Task: estimate the transition-state theory on ωB97M-V//r2SCAN+rVV10 result for the ligand transfer F* + BCl3 → Cl* + BFCl2, which hands Cl to a top Ba atom (originally bonded to 7 F) on BaF2(111) (1.48 nm² cell) (remark: r2SCAN+rVV10 missed its lab check on barriers; a lower path may exist; the products lie above the transition state; the saddle may be that of another motion).
Answer: log10 of the first-order rate constant in s⁻¹ for reaction of the adsorbed reactant at 150 °C 7.4, log10 of the first-order rate constant in s⁻¹ for reaction of the adsorbed reactant at 250 °C 8.5 and log10 of the first-order rate constant in s⁻¹ for reaction of the adsorbed reactant at 350 °C 9.3

Task: estimate the transition-state theory on r2SCAN+rVV10 result for the reaction O-Si(NCO)3* + H2O → O-Si(NCO)2(OH)* + HNCO (co-reactant's ligand exchange; following O-H* + Si(NCO)4 → O-Si(NCO)3* + HNCO; the grafted Si is bonded to one O of the surface) on α-cristobalite SiO2(101) with 4.9 single silanols per nm² (1.63 nm² cell) (remark: this method missed its lab check on barriers).
Answer: log10 of the first-order rate constant in s⁻¹ for barrier crossing from the adsorbed state at 300 °C 3.8 and log10 of the first-order rate constant in s⁻¹ for barrier crossing from the adsorbed state at 400 °C 4.8

Task: estimate the transition-state theory on HSE06-D3(BJ)//r2SCAN+rVV10 result for the etch step (*N)2(*NH)SiH + HF(g) + NH3(g) → (*N)(*NH)SiHF + *NH + NH3(g) (HF breaking the Si-N back bond (to *N), with NH3 as the proton's relay) on Si-H/NH-terminated β-Si3N4(0001) at 6.0 and 6.0 nm⁻² respectively (in-plane cell area of 1.50 nm²) (remark: r2SCAN+rVV10 missed its lab check on barriers).
Answer: base-10 logarithm of the first-order rate constant in s⁻¹ for reaction of the adsorbed reactant at 25 °C -8.2, base-10 logarithm of the first-order rate constant in s⁻¹ for reaction of the adsorbed reactant at 250 °C 0.0 and base-10 logarithm of the first-order rate constant in s⁻¹ for reaction of the adsorbed reactant at 600 °C 4.3

Task: estimate the transition-state theory on rev-vdW-DF2//r2SCAN+rVV10 result for the ligand transfer F* + AlCl(CH3)2 → CH3* + AlFCl(CH3), which hands CH3 to a top In atom (originally bonded to 3 O and 3 F; already with 2 CH3 in place of as many F; already 2.7 Å from its original site) on fluorinated bixbyite In2O3(111), F areal density 3.4 × 10¹⁴ cm⁻² (cell area 1.78 nm²) (remark: r2SCAN+rVV10 missed its lab check on barriers; the barrier may be largely the molecule's release from another site; the products lie above the transition state; the reagent may bind far more strongly at the surface's O).
Answer: log10 of the first-order rate constant in s⁻¹ for reaction of the adsorbed reactant at 150 °C -5.2, log10 of the first-order rate constant in s⁻¹ for reaction of the adsorbed reactant at 250 °C -1.9 and log10 of the first-order rate constant in s⁻¹ for reaction of the adsorbed reactant at 350 °C 0.3

Task: estimate the transition-state theory on r2SCAN+rVV10 result for the etch step (*N)(*O)2Si(NH2) + HF(g) + H2O(g) → (*N)(*O)SiF(NH2) + *OH + H2O(g) (HF breaking the Si-O back bond, with H2O as the proton's relay) on amorphous Si2N2O with 1.7 NH2, 3.4 OH and 3.4 NH per nm² (at the Si that starts bonded to O at 1.63, O at 1.64, N at 1.71 and N at 1.72 Å, whose 1.63 Å bond breaks, 1.18 nm² cell) (remark: this method missed its lab check on barriers; a higher saddle may lie on the way; a lower path may exist; its edge-sharing tetrahedra may be unusually reactive; one patch of a glass that a learned potential made; one site of one small amorphous model; the products lie above the transition state; the surface is metastable, as it has a lower form).
Answer: base-10 logarithm of the first-order rate constant in s⁻¹ for reaction of the adsorbed reactant at 25 °C -5.3, base-10 logarithm of the first-order rate constant in s⁻¹ for reaction of the adsorbed reactant at 250 °C 2.1 and base-10 logarithm of the first-order rate constant in s⁻¹ for reaction of the adsorbed reactant at 600 °C 6.0

Task: estimate the transition-state theory on rev-vdW-DF2//r2SCAN+rVV10 result for the reaction Ge2H5* + H* → GeH2* + GeH4(g) (elimination from an adsorbed fragment; the group's GeH3 leaves with the other site's H, and its Ge atom bonds to that site) at the two atoms of one dimer (Ge-Ge2H5 and Ge-H) on otherwise passivated Si(001)-(2×1):H surface (simulation cell of area 2.36 nm²) (remark: not checked against measurements; this method's largest rise lies between other states).
Answer: log₁₀(k/s⁻¹) for barrier crossing at 400 °C -0.4, log₁₀(k/s⁻¹) for barrier crossing at 600 °C 3.1, log₁₀(k/s⁻¹) for barrier crossing at 800 °C 5.2 and log₁₀(k/s⁻¹) for barrier crossing at 1000 °C 6.7

Task: estimate the transition-state theory on ωB97M-V//r2SCAN+rVV10 result for the ligand transfer Cl* + Hacac → acac* + HCl, which hands acac to a top Ga atom (originally bonded to 3 N and 2 Cl) on GaN (0001) slab carrying 0.75 Cl per top Ga (cell area 1.05 nm²) (remark: r2SCAN+rVV10 missed its lab check on barriers; a higher saddle may lie on the way; other bonds change too; the polar slab has an unscreened field).
Answer: log10 of the first-order rate constant in s⁻¹ for reaction of the adsorbed reactant at 150 °C 4.6, log10 of the first-order rate constant in s⁻¹ for reaction of the adsorbed reactant at 250 °C 6.1 and log10 of the first-order rate constant in s⁻¹ for reaction of the adsorbed reactant at 350 °C 7.0

Q: What does transition-state theory on HSE06-D3(BJ)//r2SCAN+rVV10 give for the etch step (*P)2(*PBr)InBr → the surface without it + InBr(g) (InBr leaving; once the site has reacted with 1 Br2) on bare InP(110) (1.47 nm² cell) (remark: not checked against measurements; a lower path may exist; a spin crossing wasn't calculated; the products lie above the transition state)?
A: The log10 of the rate constant for crossing the barrier (in s⁻¹) at 25 °C is -32.4, the log10 of the rate constant for crossing the barrier (in s⁻¹) at 250 °C is -12.4 and the log10 of the rate constant for crossing the barrier (in s⁻¹) at 600 °C is -1.8.

Q: What does transition-state theory on RPBE//r2SCAN+rVV10 give for the reaction O-H* + O-Sn(OMe)3* → (O)2Sn(OMe)2* + MeOH (later ligand exchange; following O-H* + Sn(OMe)4 → O-Sn(OMe)3* + MeOH; the grafted Sn is bonded to one O and one OH of the surface) on hydroxylated rutile SnO2(110), with 4.7 terminal OH and 4.7 bridging OH per nm² (1.29 nm² cell) (remark: r2SCAN+rVV10 missed its lab check on barriers; a lower path may exist; sensitive to the slab's thickness; the starting surface has a lower form)?
A: The log10 of the rate constant in s⁻¹ at 100 °C is 6.4, the log10 of the rate constant in s⁻¹ at 200 °C is 7.7, the log10 of the rate constant in s⁻¹ at 300 °C is 8.6 and the log10 of the rate constant in s⁻¹ at 400 °C is 9.2.

Task: estimate the transition-state theory on RPBE//r2SCAN+rVV10 result for the etch step Cl2(g) → 2 Cl (each on 1 Si) (Cl2 breaking its Cl-Cl bond) on clean 4H-SiC(11-20) (cell area 1.07 nm²) (remark: not checked against measurements; a spin crossing wasn't calculated; the path was followed in a higher electronic state; the saddle may be that of another motion).
Answer: log10 of the first-order rate constant in s⁻¹ for reaction of the adsorbed reactant at 25 °C 11.7 and log10 of the first-order rate constant in s⁻¹ for reaction of the adsorbed reactant at 250 °C 12.0

Q: What does transition-state theory on HSE06-D3(BJ)//r2SCAN+rVV10 give for the reaction CBr4(g) → CBr3* + Br* (dissociative adsorption; CBr3 goes to the In atom and Br to the N atom) at two bonded surface atoms (bare In and bare N) on clean InN(10-10) surface (surface supercell of 1.61 nm²) (remark: r2SCAN+rVV10 missed its lab check on barriers)?
A: The log₁₀ of the first-order rate constant for reaction from the adsorbed state, in s⁻¹, at 400 °C is 8.2, the log₁₀ of the first-order rate constant for reaction from the adsorbed state, in s⁻¹, at 550 °C is 9.0 and the log₁₀ of the first-order rate constant for reaction from the adsorbed state, in s⁻¹, at 700 °C is 9.6.

Q: What does transition-state theory on RPBE//r2SCAN+rVV10 give for the reaction C2H5* → H* + C2H4(g) (β-hydride elimination; the group's β H atom goes to a surface As atom that is three or more bonds from its site) at two bonded surface atoms (In-C2H5 and bare As) on otherwise clean InAs(110) (1.57 nm² cell) (remark: not checked against measurements)?
A: The log10 of the rate constant in s⁻¹ from the start of the path at 400 °C is 3.4, the log10 of the rate constant in s⁻¹ from the start of the path at 550 °C is 5.1 and the log10 of the rate constant in s⁻¹ from the start of the path at 700 °C is 6.3.

Q: What does transition-state theory on r2SCAN+rVV10 give for the etch step *Ru + *Cl → RuCl(g) (the Ru is an adatom, and takes Cl from the terrace) on RuAl(110) with 1.0 Cl per nm² on its terrace (1.00 nm² cell) (remark: not checked against measurements; r2SCAN+rVV10's magnetism here may be an artefact; the products lie above the transition state)?
A: The log10 of the rate constant for crossing the barrier (in s⁻¹) at 25 °C is 7.7, the log10 of the rate constant for crossing the barrier (in s⁻¹) at 250 °C is 10.0 and the log10 of the rate constant for crossing the barrier (in s⁻¹) at 600 °C is 11.2.

Q: What does transition-state theory on RPBE//r2SCAN+rVV10 give for the reaction O-H* + (O)2HfCl2* → (O)3HfCl* + HCl (later ligand exchange; following O-H* + HfCl4 → O-HfCl3* + HCl and then O-H* + O-HfCl3* → (O)2HfCl2* + HCl; the grafted Hf is bonded to two O and one OH of the surface) on hydroxyl-terminated α-Al2O3(0001), 15.3 bridging OH per nm² (surface supercell of 1.37 nm²) (remark: r2SCAN+rVV10 missed its lab check on barriers; a lower path may exist; may be largely strain; the products lie above the transition state; the saddle may be that of another motion)?
A: The log10 of the rate constant in s⁻¹ at 100 °C is -6.3, the log10 of the rate constant in s⁻¹ at 200 °C is -1.9, the log10 of the rate constant in s⁻¹ at 300 °C is 0.9 and the log10 of the rate constant in s⁻¹ at 400 °C is 2.9.

Task: estimate the transition-state theory on rev-vdW-DF2//r2SCAN+rVV10 result for the ligand transfer F* + Sn(CH3)4 → CH3* + SnF(CH3)3, which hands CH3 to a top Zn atom (originally bonded to 4 F and 1 O) on surface-fluorinated wurtzite ZnO(10-10), θ(F) = 11.9 nm⁻² (cell area 1.34 nm²) (remark: r2SCAN+rVV10 missed its lab check on barriers; the surface is metastable, as it has a lower form).
Answer: log10 of the first-order rate constant in s⁻¹ for reaction of the adsorbed reactant at 150 °C 3.6, log10 of the first-order rate constant in s⁻¹ for reaction of the adsorbed reactant at 250 °C 5.3 and log10 of the first-order rate constant in s⁻¹ for reaction of the adsorbed reactant at 350 °C 6.5

Q: What does transition-state theory on RPBE//r2SCAN+rVV10 give for the reaction O-H* + SiI4 → O-SiI3* + HI (first ligand exchange) on hydroxylated monoclinic HfO2(-111) surface bearing 2.3 terminal OH and 2.3 bridging OH per nm² (simulation cell of area 1.31 nm²) (remark: r2SCAN+rVV10 missed its lab check on barriers; a higher saddle may lie on the way; the reference surface relaxed to a lower form; the saddle may be that of another motion; the surface rearranged as it relaxed)?
A: The decimal log of the rate constant in s⁻¹ for passing the barrier from an intermediate at 100 °C is 9.2, the decimal log of the rate constant in s⁻¹ for passing the barrier from an intermediate at 200 °C is 10.0, the decimal log of the rate constant in s⁻¹ for passing the barrier from an intermediate at 300 °C is 10.6 and the decimal log of the rate constant in s⁻¹ for passing the barrier from an intermediate at 400 °C is 11.0.

Q: What does transition-state theory on r2SCAN+rVV10 give for the ligand transfer Cl* + Hdmae → dmae* + HCl (dmae = 2-dimethylaminoethoxide), which hands dmae to a top Mg atom (originally bonded to 5 Cl) on MgCl2(10-14) (cell area 1.56 nm²) (remark: this method missed its lab check on barriers; a lower path may exist)?
A: The log10 of the first-order rate constant in s⁻¹ for reaction of the adsorbed reactant at 150 °C is -1.9, the log10 of the first-order rate constant in s⁻¹ for reaction of the adsorbed reactant at 250 °C is 0.9 and the log10 of the first-order rate constant in s⁻¹ for reaction of the adsorbed reactant at 350 °C is 2.8.

Task: estimate the transition-state theory on r2SCAN+rVV10 result for the reaction SH* → S* + H* (decomposition of an adsorbed fragment; the group's H moves to a surface As atom that is bonded to its site) at two bonded surface atoms (Ga-SH and As-H) on otherwise clean GaAs(110) surface (surface supercell of 1.35 nm²) (remark: this method missed its lab check on barriers).
Answer: log10 of the rate constant in s⁻¹ at 400 °C -1.3, log10 of the rate constant in s⁻¹ at 550 °C 1.3 and log10 of the rate constant in s⁻¹ at 700 °C 3.0

Task: estimate the transition-state theory on HSE06-D3(BJ)//r2SCAN+rVV10 result for the reaction Si-H* + Cu(hfac)(vtms) → Si-Cu(vtms)* + Hhfac (ligand exchange on a hydrogen-ended surface; vtms = vinyltrimethylsilane) on Si(100)-2×1 slab with the dangling bond of every dimer atom saturated by one H (simulation cell of area 1.18 nm²) (remark: not checked against measurements; crowded by its periodic images; the products lie above the transition state).
Answer: log10 of the first-order rate constant in s⁻¹ for barrier crossing from the adsorbed state at 100 °C 0.9, log10 of the first-order rate constant in s⁻¹ for barrier crossing from the adsorbed state at 200 °C 3.5, log10 of the first-order rate constant in s⁻¹ for barrier crossing from the adsorbed state at 300 °C 5.2 and log10 of the first-order rate constant in s⁻¹ for barrier crossing from the adsorbed state at 400 °C 6.4

Task: estimate the transition-state theory on r2SCAN+rVV10 result for the reaction SiH2Cl* → SiH2* + Cl* (further dissociation; following SiH2Cl2 → SiH2Cl* + Cl*; the grafted Si is bonded to three Ta of the surface) on bare Ta(110) (1.23 nm² cell) (remark: not checked against measurements; its electronic state is in doubt).
Answer: log10 of the rate constant in s⁻¹ at 100 °C 7.4, log10 of the rate constant in s⁻¹ at 200 °C 8.6, log10 of the rate constant in s⁻¹ at 300 °C 9.3 and log10 of the rate constant in s⁻¹ at 400 °C 9.9

Task: estimate the transition-state theory on HSE06-D3(BJ)//r2SCAN+rVV10 result for the reaction CH3* → CH2* + H* (decomposition of an adsorbed fragment; the group's H moves to a surface Al atom that is two bonds from its site, and its C atom bonds to a surface As atom that is bonded to its site) at two bonded surface atoms (Al-CH3 and As-H) on otherwise clean AlAs(110) (simulation cell of area 1.36 nm²) (remark: r2SCAN+rVV10 missed its lab check on barriers).
Answer: log₁₀(k/s⁻¹) for barrier crossing at 400 °C -10.4, log₁₀(k/s⁻¹) for barrier crossing at 550 °C -6.2 and log₁₀(k/s⁻¹) for barrier crossing at 700 °C -3.3

Q: What does transition-state theory on HSE06-D3(BJ)//r2SCAN+rVV10 give for the reaction AsH2* + H* → AsH* + H2(g) (elimination from an adsorbed fragment; the group's H leaves with the other site's H) at the two atoms of one dimer (Ge-AsH2 and Ge-H) on otherwise H-covered Ge(001)-2×1 (2.56 nm² cell) (remark: not checked against measurements)?
A: The log10 of the rate constant in s⁻¹ at 300 °C is -1.5, the log10 of the rate constant in s⁻¹ at 400 °C is 0.9 and the log10 of the rate constant in s⁻¹ at 500 °C is 2.6.

Q: What does transition-state theory on r2SCAN+rVV10 give for the reaction SiH2Cl2(g) → SiHCl2* + H* (dissociative adsorption) at the two atoms of one dimer (bare Si and bare Si) on clean Si(001)-2×1, with one As atom just under the site (2.36 nm² cell) (remark: this method missed its lab check on barriers)?
A: The log₁₀ of the first-order rate constant for reaction from the adsorbed state, in s⁻¹, at 400 °C is 9.3 and the log₁₀ of the first-order rate constant for reaction from the adsorbed state, in s⁻¹, at 600 °C is 9.9.

Task: estimate the transition-state theory on r2SCAN+rVV10 result for the reaction CCTBA → CO* + C11H10Co2O5* (dissociative adsorption) on bare TiN(100) (1.16 nm² cell) (remark: this method missed its lab check on barriers).
Answer: log₁₀ of the first-order rate constant for reaction from the adsorbed state, in s⁻¹, at 100 °C 1.8, log₁₀ of the first-order rate constant for reaction from the adsorbed state, in s⁻¹, at 200 °C 4.3, log₁₀ of the first-order rate constant for reaction from the adsorbed state, in s⁻¹, at 300 °C 5.9 and log₁₀ of the first-order rate constant for reaction from the adsorbed state, in s⁻¹, at 400 °C 7.0